r²SCAN+rVV10 shifted to the HSE06 gap predicts that C9H14EuN3O10S3 [P-1] has a refractive index for 589 nm light polarised at an angle of 41° to the b-axis of 1.76, a RI at 589 nm (36° from the c axis) of 1.98 and a n(589 nm) at 35° from the a axis of 2.29.

r²SCAN+rVV10 shifted to the HSE06 gap predicts that BaCl₆NaPu [P3̄1c] has a n⊥c (λ = 589 nm) of 1.64 and a refractive index nc at 589 nm of 1.63.

r²SCAN+rVV10 shifted to the HSE06 gap predicts that C₁₄H₁₄AgN₅O₂ [P2/c] has a n(589 nm) at 45° from the a axis of 1.62, a refractive index n along [010] at λ = 589 nm of 1.90 and a RI at 589 nm (34° from the c axis) of 2.34.

r²SCAN shifted to the HSE06 gap gives Br₂Ca₄NP [P2/m] a RI at 589 nm (5° from the c axis) of 2.34, a n(589 nm) nearly ⊥ bc of 2.41 and a refractive index n along [010] at λ = 589 nm of 2.50.

r²SCAN shifted to the HSE06 gap predicts that Mg₂O₅W [Cmcm] has a n (E ∥ a, λ = 589 nm) of 1.97, a refractive index n along [010] at λ = 589 nm of 2.05 and a refractive index nc at 589 nm of 2.10.

r²SCAN shifted to the HSE06 gap with spin–orbit coupling predicts that Cs4K2BiAs [P-6m2] has a n⊥c (λ = 589 nm) of 1.76 and a refractive index nc at 589 nm of 2.06.

r²SCAN shifted to the HSE06 gap predicts that Be₂Na₂O₄Zn [C2/m] has a RI at 589 nm (45° from the c axis) of 1.66, a refractive index n along [010] at λ = 589 nm of 1.69 and a n(589 nm) at 20° from the a axis of 1.73.

r²SCAN+rVV10 shifted to the HSE06 gap predicts that C₇H₅FN₂S [P2₁/c] has a refractive index n along [010] at λ = 589 nm of 1.72, a n (λ = 589 nm, E nearly ⊥ ab) of 1.95 and a n(589 nm) at 8° from the a axis of 2.22.

r²SCAN shifted to the HSE06 gap gives Cd₂K₂O₆Po [C2/m] a RI (λ = 589 nm, ⊥ ab plane) of 1.88, a n (E ∥ a, λ = 589 nm) of 1.98 and a refractive index n along [010] at λ = 589 nm of 1.99.

r²SCAN shifted to the HSE06 gap with spin–orbit coupling predicts that wurtzite BeTe [P63mc] has a n⊥c (λ = 589 nm) of 2.74 and a refractive index nc at 589 nm of 2.78. As measured, BeTe (F-43m) has a refractive index of 2.65 (at 589 nm).

r²SCAN+rVV10 shifted to the HSE06 gap predicts that CaS₅Sn₂ [P1̄] has a n(589 nm) at 42° from the a axis of 2.85, a refractive index for 589 nm light polarised at an angle of 44° to the b-axis of 2.95 and a RI at 589 nm (27° from the c axis) of 3.02.

r²SCAN+U shifted to the HSE06 gap predicts that CoLi₂O₆Si₂ [Fdd2] has a n (E ∥ a, λ = 589 nm) of 1.64, a refractive index n along [010] at λ = 589 nm of 1.62 and a refractive index nc at 589 nm of 1.63.